First-principles data

* Bi2Yb2Li5As (No. 107): r²SCAN+rVV10 density 6.95 g/cm³, cohesive energy 2.91 eV/atom, states at Fermi level 0.084 per eV per atom